## Al3GaBAs5 in No. 44
PET-OMat-S (machine-learned potential) results
formation energy: -0.24 eV per atom

## TiNi in No. 157
WC results
remark: doubtful: it includes the strain energy of another functional's geometry
formation energy: -0.38 eV per atom
measured: TiNi (CsCl type, Pm-3m): formation enthalpy = -15.9 kcal/mol (298 K)

## Sb2Te5 in No. 12
DFT-LDA results
formation energy: 0.05 eV per atom

## uranium nitride chloride in No. 129
DFT (r2SCAN) results
remark: doubtful: it includes the strain energy of another functional's geometry
formation energy: -2.01 eV per atom

## NiMo2W3 in No. 38
PET-OMat-S (machine-learned potential) results
formation energy: 0.13 eV per atom

## Sn6AuNi in No. 12
optPBE-vdW results
remark: doubtful: it includes the strain energy of another functional's geometry
formation energy: -0.04 eV per atom

## Hg3ZnS4 in No. 186
DFT-LDA results
remark: doubtful: it includes the strain energy of another functional's geometry
formation energy: -0.40 eV per atom

## In2AlCu2Ni2 in No. 38
r2SCAN+rVV10 results
remark: doubtful: it includes the strain energy of another functional's geometry
formation energy: -0.11 eV per atom

## Ga3InAs2Sb2 in No. 8
GAM results
formation energy: -0.18 eV per atom

## Zn3Ta2O8 in C2/c
mBEEF results
remark: doubtful: it includes the strain energy of another functional's geometry
formation energy: -2.40 eV per atom

## Sn3Ge3N8 in Imm2
DFT (PBEsol) results
remark: doubtful: two programs disagree under PBEsol
formation energy: 0.06 eV per atom

## Sc2In3 in P4/m
SevenNet-0 (machine-learned potential) results
formation energy: -0.43 eV per atom

## Ag3YCa5 in No. 38
DFT-LDA results
remark: doubtful: it includes the strain energy of another functional's geometry
formation energy: -0.16 eV per atom

## SrTeO4 in P2/c
TPSS results
remark: doubtful: it includes the strain energy of another functional's geometry
formation energy: -1.77 eV per atom

## TaMoTe4 in Pmn21
MS-PBEl results
remark: doubtful: it includes the strain energy of another functional's geometry
formation energy: -0.31 eV per atom

## Nb3TaC5 in No. 8
mBEEF results
remark: doubtful: it includes the strain energy of another functional's geometry
formation energy: -0.08 eV per atom

## Au4RhSc5 in No. 123
PET-OMat-S (machine-learned potential) results
formation energy: -0.85 eV per atom

## Ti8C2N3 in No. 12
PET-OMAD-S (machine-learned potential) results
formation energy: -1.35 eV per atom

## GaCu3Hf2 in No. 69
DFT (r2SCAN) results
formation energy: -0.26 eV per atom

## SrAgIn2 in R-3m
DFT (r2SCAN) results
formation energy: -0.38 eV per atom

## Ta3B2 in No. 127
DFT (r2SCAN) results
formation energy: -0.74 eV per atom

## MgGa5O8 in F-43m
PBEsol+D3(BJ) results
remark: doubtful: it includes the strain energy of another functional's geometry
formation energy: -2.01 eV per atom

## IrSbP in No. 14
SCAN results
remark: doubtful: it includes the strain energy of another functional's geometry
formation energy: -0.65 eV per atom

## Zn2Au2LaBa in No. 164
DFT (PBEsol) results
formation energy: -0.58 eV per atom

## AlGa3Ag in No. 186
PET-MAD-S 1.6 (machine-learned potential) results
formation energy: 0.07 eV per atom

## GaCuZr in No. 216
DFT (PBEsol) results
formation energy: -0.41 eV per atom

## TaNbPt4Al10 in Cmmm
BLYP results
remark: doubtful: it includes the strain energy of another functional's geometry
formation energy: -0.58 eV per atom

## TiIrO4 in I41md
MS-PBEl results
formation energy: -1.75 eV per atom

## V2MoSi2 in P4/mbm
hybrid DFT (HSE06) results
formation energy: -0.51 eV per atom

## Zn2Rh3Sb in No. 164
SCAN+rVV10 results
remark: doubtful: it includes the strain energy of another functional's geometry
formation energy: -0.46 eV per atom

## Ca2LaGa6 in P6/mmm
PET-MAD-S 1.6 (machine-learned potential) results
formation energy: -0.68 eV per atom

## SnNb6GeC2 in No. 38
MS-B86bl results
formation energy: -0.52 eV per atom